Calculated properties

zinc blende Ge0.5Si0.5, Cr-on-Si substitution, defect formation energy minimized over growth conditions; r2SCAN with HSE06 band edges (remark: further charges may be stable); ΔE_f(q = 0) with the Fermi energy at the VBM 2.72 eV; ΔE_f(q = -1) with the Fermi energy at the VBM 3.41 eV; ΔE_f(q = -2) with the Fermi energy at the VBM 4.72 eV
(11-1)-oriented silver phosphate surface (space group C2/c), outermost layer a half-occupied layer of Ag, subsurface O, from the bulk band edges; r2SCAN meta-GGA; CBM depth below vacuum 5.00 eV
Ca4RuO6 (space group R-3c), neutral Ca vacancy, site 6a at 0 0 0.25, Ca-rich; r2SCAN meta-GGA; defect formation energy 4.47 eV
zinc blende cadmium telluride (space group F-43m), pair made of the Cd vacancy and the Cd vacancy; HSE06 hybrid DFT (remark: v_Cd–v_Cd can rearrange into a lower defect); trap level E_t − E_v (-2/-3) 1.35 eV; trap depth E_c − E_t (-2/-3) 0.16 eV